Calculated properties

formula, system, theory, remark, Fermi contact term for ⁶⁹Ga [MHz], ⁶⁹Ga anisotropic hyperfine parameter b (A∥ = a + 2b) [MHz]
zincblende gallium phosphide, "Ga vacancy defect, charge 0, spin 3/2, about Td symmetry, nucleus: Ga with 4 P at 2.36 Å, 7.16 Å from the atom with the most spin, mean of 4 alike", PBEsol on HSE06 geometries, the isotropic part lacks core polarization, -1.07, 0.04
hexagonal gallium nitride, "vacancy–Si defect pair (v_Ga–Si_Ga), charge -1, spin 1/2, about C1 symmetry, nucleus: Ga with 4 N at 1.92 to 1.96 Å, 1.92 Å from the atom with the most spin, the higher in isotropic coupling's size of 2 such", HSE, the isotropic part lacks core polarization, -102, 1.10